Hg3BeSeTe3 (Pmm2); HSE06; average volume per atom: 30.2 Å3/atom
Cd2Hg4STe5 (P3m1), +0.5% uniaxial strain along [1-100]; PBEsol; lowest Γ-point phonon frequency excluding acoustic modes (imaginary reported as negative): 14.87 cm^-1